compound; space group; theory; cell volume per atom [Å³ per atom]
Si2CGe; P-4m2; DFT (LDA); 14.7